HSE03 gives Co14Al23Ge (P1) an average DOS within approximately ±0.4 eV of the Fermi level of 0.277 states/eV per atom.
LDA predicts that a substitutional P impurity at the Se site in TaPtSe2Te2 (P-3m1) (site fraction 1/8) has an average DOS within approximately ±0.4 eV of the Fermi level of 0.412 states/eV per atom.
LDA gives a substitutional Ni impurity at the Cu site in RuCo5Cu2 (P-6m2) (with 25% nickel) an average DOS within approximately ±0.4 eV of the Fermi level of 1.167 states/eV per atom, a spin polarisation near the Fermi level of -22.51 %, a net magnetic moment of the simulation cell (spin only) of 15.54 Bohr magnetons and a maximum local spin moment of 1.557 Bohr magnetons.
vdW-DF-cx predicts that a neutral Ta vacancy (next to 8 Ru, 4 Ta and 2 Ti) in Ti3Ta2NbRu6 (P4mm) (24-atom cell) has an average DOS within approximately ±0.4 eV of the Fermi level of 0.462 states/eV per atom.
PBEsol predicts that Sc6As2PSb2Bi (C2/m) has an average DOS within approximately ±0.4 eV of the Fermi level of 0.284 states/eV per atom and an energy of mixing ΔE_mix (reference states: Sc6As3Sb2Bi and Sc6P3Sb2Bi, both in space group C2/m) of 0.896 meV/atom.
PBEsol gives a substitutional C impurity at the N site (site 2 of 3) in Ti2W3N5 (P-6m2) (site fraction 1/20) an average DOS within approximately ±0.4 eV of the Fermi level of 0.291 states/eV per atom.
r2SCAN+SOC predicts that Ag substituting for Au in Sr2AuGa4Ge3 (P-4m2) (1 in 4) has an average DOS within approximately ±0.4 eV of the Fermi level of 0.293 states/eV per atom.
HSE06 predicts that Pt substituting for Ni in Ti3Ni (Imm2) (1 in 9) has an average DOS within approximately ±0.4 eV of the Fermi level of 0.739 states/eV per atom.
r2SCAN+SOC gives Ca8BiSb5 (I-4) an average DOS within approximately ±0.4 eV of the Fermi level of 0.554 states/eV per atom.
MS1 predicts that a substitutional Cd impurity at the Al site (site 2 of 2) in NbNiAl2 (I-4m2) (with 10% cadmium) has an average DOS within approximately ±0.4 eV of the Fermi level of 0.718 states/eV per atom.
HSEsol gives a neutral interstitial B atom in pašavaite (Pd3Pb2Te2) (28 atoms per supercell) an average DOS within approximately ±0.4 eV of the Fermi level of 0.266 states/eV per atom.
rMGGAC predicts that SrSiS3 (Pm-3m) has an average DOS within approximately ±0.4 eV of the Fermi level of 0.335 states/eV per atom.
HSE06 predicts that a substitutional Cs impurity at the Rb site in RbF2 (I4/mmm) (site fraction 1/8) has an average DOS within approximately ±0.4 eV of the Fermi level of 0.680 states/eV per atom.
PBEsol gives a substitutional W impurity at the Nb site in ordered Ta0.5Nb0.5Mo3 (P4/mmm) (site fraction 1/4) an average DOS within approximately ±0.4 eV of the Fermi level of 0.498 states/eV per atom.
LDA gives a substitutional Bi impurity at the Te site in ZrNbSe2Te2 (P2/m) (site fraction 1/8) an average DOS within approximately ±0.4 eV of the Fermi level of 0.579 states/eV per atom.
HSE06 predicts that a substitutional As impurity at the N site in Zr6NO (R-3) (site fraction 1/4) has an average DOS within approximately ±0.4 eV of the Fermi level of 0.402 states/eV per atom.